Simulation summary

4H-SiC (P63mc) with P on 2.78% of the Si sites (1.3×10²¹ cm⁻³) (periodic array of neutral dopants, site beside 4 C (quasi-cubic), at the undoped r2SCAN lattice, site symmetry 3m, no spin-orbit coupling) was studied in TASK on r2SCAN geometries (remark: not checked against measurements; another form is close in energy, and other methods may prefer it), where its v_doped/v_undoped (band velocity at the Fermi surface, supercell folding corrected) equals 0.98, its spectral weight of the band crossing E_F after unfolding equals 95 %, its relative P weight in the band's Fermi-surface states equals 5.6 % and its contribution of the replaced host atom to the band at the Fermi surface before doping equals 1.8 %.
Within DFT (r2SCAN), Ge-doped InGaZnO4 (R3m, 11.1% of In sites substituted, 1.4×10²¹ cm⁻³) (non-SOC calculation, crystal with distinct Ga and Zn layers, ordered array of charge-neutral dopants, undoped lattice constants from r2SCAN) (remark: not checked against measurements) is found to have a v_doped/v_undoped (band velocity at the Fermi surface, supercell folding corrected) of 0.99, a spectral weight of the band crossing E_F after unfolding of 95 %, a relative Ge weight in the band's Fermi-surface states of 3.9 % and a contribution of the replaced host atom to the band at the Fermi surface before doping of 3.0 %.
Within DFT (r2SCAN), β-Ga2O3:Ge (C2/m) with [Ge] = 3.2×10²¹ cm⁻³ (8.33% of the Ga sites) (neutral dopant in a periodic supercell, site coordinated by 4 O, undoped r2SCAN lattice parameters, C_s site symmetry, without SOC) (remark: not checked against measurements; another form is close in energy, and other methods may prefer it) is found to have a v_doped/v_undoped (band velocity at the Fermi surface, supercell folding corrected) of 1.04, a spectral weight of the band crossing E_F after unfolding of 82 %, a relative Ge weight in the band's Fermi-surface states of 14 % and a contribution of the replaced host atom to the band at the Fermi surface before doping of 3.6 %.
InAs (F-43m) with Ge on 3.7% of the As sites (6.6×10²⁰ cm⁻³) (periodic array of neutral dopants, at the undoped r2SCAN+rVV10 lattice, no spin-orbit coupling) was studied in DFT (r2SCAN) (remark: not checked against measurements), where its v_doped/v_undoped (band velocity at the Fermi surface, supercell folding corrected) equals 1, its spectral weight of the band crossing E_F after unfolding equals 84 %, its relative Ge weight in the band's Fermi-surface states equals 10 % and its contribution of the replaced host atom to the band at the Fermi surface before doping equals 2.7 %.
the F-43m phase of InAs with Sn-for-In substitution at 6.25% of the In positions (doping level 1.1×10²¹ cm⁻³) (ordered neutral dopants, r2SCAN+rVV10 lattice parameters of the pristine host, spin-orbit coupling neglected) was studied in HSE06 on r2SCAN geometries (remark: not checked against measurements), where its v_doped/v_undoped (band velocity at the Fermi surface, supercell folding corrected) equals 0.98, its spectral weight of the band crossing E_F after unfolding equals 72 %, its relative Sn weight in the band's Fermi-surface states equals 13 % and its contribution of the replaced host atom to the band at the Fermi surface before doping equals 3.3 %.
Si:Te (Fd-3m, [Te] = 7.7×10²⁰ cm⁻³, 1.56% of Si sites) (regularly spaced neutral dopants, constrained to the pristine r2SCAN cell, no SO coupling) was studied in DFT (r2SCAN) (remark: not checked against measurements; the band is ill-defined at some k-points; the mass is rough, as the band is strongly mixed), where its v_doped/v_undoped (band velocity at the Fermi surface, supercell folding corrected) equals 0.96.
the P63mc phase of GaN incorporating 1.2×10²¹ Be atoms per cm³ in place of 2.78% of its Ga atoms (regularly spaced neutral dopants, constrained to the pristine r2SCAN cell, no SO coupling) was studied in DFT (r2SCAN) (remark: not checked against measurements), where its v_doped/v_undoped (band velocity at the Fermi surface, supercell folding corrected) equals 0.98, its spectral weight of the band crossing E_F after unfolding equals 91 %, its relative Be weight in the band's Fermi-surface states equals 0.6 % and its contribution of the replaced host atom to the band at the Fermi surface before doping equals 0.6 %.
Within HSE06 on r2SCAN geometries, the P63mc phase of ZnO incorporating 1.2×10²¹ Cd atoms per cm³ in place of 2.78% of its Zn atoms (regularly spaced neutral dopants, constrained to the pristine r2SCAN cell, no SO coupling) (remark: not checked against measurements) is found to have a v_doped/v_undoped (conduction band velocity, supercell folding corrected, at the filling level for one electron per dopant) of 0.99, a retained spectral weight (unfolded conduction band, at the level for 1 electron/dopant) of 98 %, a contribution of cadmium orbitals to the conduction band at the hypothetical Fermi surface for one electron per dopant of 3.4 % and a host CB weight on the substitution site before doping (at E_F for one electron per dopant) of 1.3 %.
InGaZnO4:W (R3m) at a doping concentration of 7.7×10²⁰ cm⁻³ (6.25% of In replaced) (crystal with Ga and Zn in separate layers, periodic array of neutral dopants, at the undoped r2SCAN lattice, site symmetry 3m, no spin-orbit coupling) was studied in TASK on r2SCAN geometries (remark: not checked against measurements; dopant states pin the Fermi level, so the carrier count is an estimate), where its band velocity relative to the undoped band's (corrected for the array's band folding, conduction band, at the level that 0.5 electrons per dopant would reach) equals 0.96, its spectral weight kept by the unfolded band (conduction band, at the level that 0.5 electrons per dopant would reach) equals 92 %, its share of the band on W (conduction band, at the level that 0.5 electrons per dopant would reach) equals 5.6 % and its share of the band on the replaced atom before doping (conduction band, at the level that 0.5 electrons per dopant would reach) equals 1.7 %.
InP (space group F-43m) doped with 6.1×10²⁰ cm⁻³ Si occupying 3.12% of the P sublattice (ordered neutral dopants, r2SCAN+rVV10 lattice parameters of the pristine host, spin-orbit coupling neglected) was studied in DFT (r2SCAN) (remark: not checked against measurements), where its v_doped/v_undoped (band velocity at the Fermi surface, supercell folding corrected) equals 1, its spectral weight of the band crossing E_F after unfolding equals 78 %, its relative Si weight in the band's Fermi-surface states equals 7.4 % and its contribution of the replaced host atom to the band at the Fermi surface before doping equals 2.3 %.
Ge-doped InGaZnO4 (R3m, 11.1% of Ga sites substituted, 1.4×10²¹ cm⁻³) (non-SOC calculation, crystal with distinct Ga and Zn layers, ordered array of charge-neutral dopants, undoped lattice constants from r2SCAN) was studied in LAK on r2SCAN geometries (remark: not checked against measurements), where its v_doped/v_undoped (band velocity at the Fermi surface, supercell folding corrected) equals 1.01, its spectral weight of the band crossing E_F after unfolding equals 97 %, its relative Ge weight in the band's Fermi-surface states equals 3.8 % and its contribution of the replaced host atom to the band at the Fermi surface before doping equals 1.9 %.
Within LAK on r2SCAN geometries, GaAs (F-43m) with S on 1.56% of the As sites (3.4×10²⁰ cm⁻³) (periodic array of neutral dopants, at the undoped r2SCAN lattice, no spin-orbit coupling) (remark: not checked against measurements) is found to have a v_doped/v_undoped (band velocity at the Fermi surface, supercell folding corrected) of 0.99, a spectral weight of the band crossing E_F after unfolding of 98 %, a relative S weight in the band's Fermi-surface states of 4.2 % and a contribution of the replaced host atom to the band at the Fermi surface before doping of 0.6 %.
heavily boron-doped 3C-SiC (F-43m, doping concentration 3.0×10²¹ cm⁻³, 6.25% C-site substitution) (regularly spaced neutral dopants, constrained to the pristine r2SCAN cell, no SO coupling) was studied in DFT (r2SCAN) (remark: not checked against measurements; the mass is rough, as the band is strongly mixed), where its v_doped/v_undoped (band velocity at the Fermi surface, supercell folding corrected) equals 1.01.
Within DFT (r2SCAN), the P63mc phase of ZnO incorporating 2.6×10²¹ Sr atoms per cm³ in place of 6.25% of its Zn atoms (regularly spaced neutral dopants, constrained to the pristine r2SCAN cell, no SO coupling) (remark: not checked against measurements) is found to have a v_doped/v_undoped (conduction band velocity, supercell folding corrected, at the filling level for one electron per dopant) of 1.02, a retained spectral weight (unfolded conduction band, at the level for 1 electron/dopant) of 88 %, a contribution of strontium orbitals to the conduction band at the hypothetical Fermi surface for one electron per dopant of 1.1 % and a host CB weight on the substitution site before doping (at E_F for one electron per dopant) of 2.6 %.
2H-WS2 (P63/mmc) with Nb on 3.12% of the W sites (5.7×10²⁰ cm⁻³) (bulk layered crystal, periodic array of neutral dopants, at the undoped r2SCAN+rVV10 lattice, no spin-orbit coupling) was studied in r2SCAN on r2SCAN+rVV10 geometries (remark: not checked against measurements), where its v_doped/v_undoped (band velocity at the Fermi surface, supercell folding corrected) equals 0.98, its spectral weight of the band crossing E_F after unfolding equals 86 %, its relative Nb weight in the band's Fermi-surface states equals 5.7 % and its contribution of the replaced host atom to the band at the Fermi surface before doping equals 2.1 %.
Within TASK on r2SCAN geometries, Ge (Fd-3m) substitutionally doped with 1.4×10²¹ cm⁻³ Si (3.12 at.%) (periodic charge-neutral doping, pristine r2SCAN lattice constants, SOC not included, using the L-valley conduction band edge) (remark: not checked against measurements) is found to have a v_doped/v_undoped (conduction band velocity, supercell folding corrected, at the filling level for one electron per dopant) of 0.99, a retained spectral weight (unfolded conduction band, at the level for 1 electron/dopant) of 99 %, a contribution of silicon orbitals to the conduction band at the hypothetical Fermi surface for one electron per dopant of 2.6 % and a host CB weight on the substitution site before doping (at E_F for one electron per dopant) of 3.1 %.
4H-SiC (P63mc) with Ga on 1.56% of the Si sites (7.6×10²⁰ cm⁻³) (periodic array of neutral dopants, site beside 4 C (hexagonal), at the undoped r2SCAN lattice, site symmetry 3m, no spin-orbit coupling) was studied in TASK on r2SCAN geometries (remark: not checked against measurements; another form is close in energy, and other methods may prefer it), where its v_doped/v_undoped (band velocity at the Fermi surface, supercell folding corrected) equals 0.94, its spectral weight of the band crossing E_F after unfolding equals 75 %, its relative Ga weight in the band's Fermi-surface states equals 4.4 % and its contribution of the replaced host atom to the band at the Fermi surface before doping equals 0.4 %.
Within LAK on r2SCAN geometries, InGaZnO4 (R3m) with Al on 11.1% of the In sites (1.4×10²¹ cm⁻³) (crystal with Ga and Zn in separate layers, periodic array of neutral dopants, at the undoped r2SCAN lattice, no spin-orbit coupling) (remark: not checked against measurements) is found to have a v_doped/v_undoped (conduction band velocity, supercell folding corrected, at the filling level for one electron per dopant) of 0.99, a retained spectral weight (unfolded conduction band, at the level for 1 electron/dopant) of 98 %, a contribution of aluminum orbitals to the conduction band at the hypothetical Fermi surface for one electron per dopant of 0.7 % and a host CB weight on the substitution site before doping (at E_F for one electron per dopant) of 2.9 %.
Within HSE06 on r2SCAN geometries, 3C-SiC (F-43m) with Ge on 1.56% of the C sites (7.6×10²⁰ cm⁻³) (periodic array of neutral dopants, at the undoped r2SCAN lattice, no spin-orbit coupling) (remark: not checked against measurements) is found to have a v_doped/v_undoped (conduction band velocity, supercell folding corrected, at the filling level for one electron per dopant) of 1, a retained spectral weight (unfolded conduction band, at the level for 1 electron/dopant) of 97 %, a contribution of germanium orbitals to the conduction band at the hypothetical Fermi surface for one electron per dopant of 1.5 % and a host CB weight on the substitution site before doping (at E_F for one electron per dopant) of 0.4 %.
Within TASK on r2SCAN geometries, 4H-SiC (P63mc) with Al on 2.08% of the Si sites (1.0×10²¹ cm⁻³) (periodic array of neutral dopants, site beside 4 C (hexagonal), at the undoped r2SCAN lattice, site symmetry 3m, no spin-orbit coupling) (remark: not checked against measurements; another form is close in energy, and other methods may prefer it) is found to have a v_doped/v_undoped (band velocity at the Fermi surface, supercell folding corrected) of 0.92, a spectral weight of the band crossing E_F after unfolding of 91 %, a relative Al weight in the band's Fermi-surface states of 1.6 % and a contribution of the replaced host atom to the band at the Fermi surface before doping of 0.5 %.
Within DFT (r2SCAN), the P42/mnm phase of SnO2 containing 1.7×10²¹ silicon atoms per cm³ in place of 6.25% of its tin atoms (regularly spaced neutral dopants, constrained to the pristine r2SCAN cell, no SO coupling) (remark: not checked against measurements) is found to have a v_doped/v_undoped (conduction band velocity, supercell folding corrected, at the filling level for one electron per dopant) of 0.98, a retained spectral weight (unfolded conduction band, at the level for 1 electron/dopant) of 97 %, a contribution of silicon orbitals to the conduction band at the hypothetical Fermi surface for one electron per dopant of 1.2 % and a host CB weight on the substitution site before doping (at E_F for one electron per dopant) of 3.2 %.
the F-43m phase of GaAs with Al-for-Ga substitution at 6.25% of the Ga positions (doping level 1.4×10²¹ cm⁻³) (regularly spaced neutral dopants, constrained to the pristine r2SCAN cell, no SO coupling) was studied in DFT (r2SCAN) (remark: not checked against measurements), where its v_doped/v_undoped (conduction band velocity, supercell folding corrected, at the filling level for one electron per dopant) equals 0.99, its retained spectral weight (unfolded conduction band, at the level for 1 electron/dopant) equals 98 %, its contribution of aluminum orbitals to the conduction band at the hypothetical Fermi surface for one electron per dopant equals 1.9 % and its host CB weight on the substitution site before doping (at E_F for one electron per dopant) equals 3.9 %.
Within LAK on r2SCAN geometries, GaAs (F-43m) with Te on 1.56% of the As sites (3.4×10²⁰ cm⁻³) (periodic array of neutral dopants, at the undoped r2SCAN lattice, no spin-orbit coupling) (remark: not checked against measurements) is found to have a v_doped/v_undoped (band velocity at the Fermi surface, supercell folding corrected) of 1, a spectral weight of the band crossing E_F after unfolding of 99 %, a relative Te weight in the band's Fermi-surface states of 1.3 % and a contribution of the replaced host atom to the band at the Fermi surface before doping of 0.6 %.
Within TASK on r2SCAN geometries, 3C-SiC (space group F-43m) with 1.56% of the C atoms replaced by In (7.6×10²⁰ cm⁻³) (regularly spaced neutral dopants, constrained to the pristine r2SCAN cell, no SO coupling) (remark: not checked against measurements) is found to have a band velocity relative to the undoped band's (corrected for the array's band folding, valence band, at the level that one hole per dopant would reach) of 0.87, a retained spectral weight of the unfolded valence band at the energy corresponding to one hole per dopant of 81 %, a share of the band on In (valence band, at the level that one hole per dopant would reach) of 0.6 % and a share of the band on the replaced atom before doping (valence band, at the level that one hole per dopant would reach) of 1.1 %.